Simulation summary

Q: What does r2SCAN give for a freestanding sheet of ReW2S3Se3 (remark: doubtful)?
A: The workfunction is 4.2 eV.

Task: estimate the PBEsol result for ordered In0.5Ga0.5Sb (space group P3m1, #156) (+2% uniaxial deformation along [11-20], cell otherwise fixed) (remark: without LO-TO splitting).
Answer: highest phonon wavenumber at q = 0 (without LO–TO splitting) 201 cm^-1

Task: estimate the PBE+D3(BJ) result for 1T-PtS2 (space group P-3m1) (on the lattice of PtSe2).
Answer: lowest Γ-point phonon frequency excluding acoustic modes (imaginary reported as negative) 251.5 cm^-1

Task: estimate the PBEsol result for Li2Nb2O3Se3 (space group R3, #146) (with the lattice vectors of Li2Nb2O3S3).
Answer: mean nearest-neighbor separation 2.118 Å and average distance from the Se site to its 4 nearest neighbors 2.592 Å